With PBEsol, we obtain for the SnGeO4(001) surface (space group Pmmm) (9.8 Å slab) a surface energy of 1.07 J/m2.

Calculations on the (001) surface of Hf2TaNbGe2 (space group Immm) (14.7 Å film) with r2SCAN+SOC (remark: doubtful: it includes the strain energy of another functional's geometry) yield a surface energy of 1.88 J/m2.

Calculations on the (110) surface of Mg4La2AuAg (space group Amm2) (8.0 Å film) with WC (remark: doubtful: it includes the strain energy of another functional's geometry) yield a surface energy of 1.31 J/m2.

Calculations on a (101) slab of Ta-Mn-Rh compound Ta5Mn4Rh (space group P4/mmm) (11.8 Å slab) with MACE-MPA-0 (machine-learned potential) yield a surface energy of 2.72 J/m2.

With HSE06, we obtain for a (11-20) slab of Pd-Cu-Al compound Pd2CuAl3 (space group P-3m1) (8.5 Å slab) (remark: doubtful: it includes the strain energy of another functional's geometry) a surface energy of 1.29 J/m2.

With PBEsol, we obtain for a (11-20) slab of scandium indium selenide (ScInSe2) (space group R-3m) (7.7 Å slab) a surface energy of 0.57 J/m2.

Calculations on a (110) slab of Nb-W compound NbW4 (space group C2/m) (4.2 Å slab) with r2SCAN+SOC yield a surface energy of 3.58 J/m2.

With vdW-DF2, we obtain for the K2S2O5(010) surface (space group P21/m) (6.1 Å slab) (remark: doubtful: it includes the strain energy of another functional's geometry) a surface energy of 0.37 J/m2.

Calculations on a (110) slab of potassium chromium hydride (K3CrH6) (space group Fm-3m) (8.9 Å slab) with BLYP (remark: doubtful: it includes the strain energy of another functional's geometry) yield a surface energy of 0.37 J/m2.

With HSE06, we obtain for a (11-20) slab of titanium indium tin carbide (Ti4InSnC2) (space group P-6m2) (7.8 Å slab) (remark: doubtful: it includes the strain energy of another functional's geometry) a surface energy of 2.27 J/m2.

Calculations on a (100) slab of scandium aluminum silicide (ScAl2Si) (space group I-4m2) (7.7 Å slab) with HSE06 (remark: doubtful: it includes the strain energy of another functional's geometry) yield a surface energy of 1.31 J/m2.

Calculations on the RhSbO4(010) surface (space group P21/c) (9.2 Å slab) with SevenNet-l3i5 (machine-learned potential) yield a surface energy of 1.09 J/m2.

Calculations on a (101) slab of Mn-Au-Ag compound MnAu4Ag (space group P4/mmm) (6.3 Å slab) with vdW-DF-C09 (remark: not the ground state; doubtful: it includes the strain energy of another functional's geometry) yield a surface energy of 1.91 J/m2.

With HSE06, we obtain for a (110) slab of Sr-Au-Bi compound SrAuBi (space group F-43m) (12.5 Å slab) (remark: doubtful: it includes the strain energy of another functional's geometry) a surface energy of 0.49 J/m2.

Calculations on the Al4PAs2Sb(100) surface (space group I-42m) (8.6 Å slab) with MACE-MPA-0 (machine-learned potential) yield a surface energy of 0.94 J/m2.

Calculations on the HfTiSi2O8(001) surface (space group Immm) (9.6 Å slab) with HISS (remark: doubtful: it includes the strain energy of another functional's geometry) yield a surface energy of 1.46 J/m2.